According to r²SCAN+rVV10, a surface Ru atom (bonded to 9 Ru, and to C and Co of the adsorbate; level with the adsorbate-free surface's top heavy atom) beside intact adsorbed Co(CO)3(NO) on bare Ru(0001) slab (surface coverage 0.99 nm⁻²) (remark: partly dissociated, with a bond stretched by over 18%) has a shortest Ru–Ru bond of 2.59 angstrom, a longest Ru–Ru bond length of 2.77 angstrom, a surface–adsorbate Ru–C bond length of 2.04 angstrom and a surface–adsorbate Ru–Co bond length of 2.58 angstrom.